According to DFT-HSE06, V₅Ta₂ (I4/mmm) has a D(E) averaged from about 0.2 eV below to about 0.2 eV above EF of 0.948 states/eV per atom.
At the DD-r2SCANH level, AgSbSe2 (Pnma) shows a calculated Eg^dir of 1.450 eV.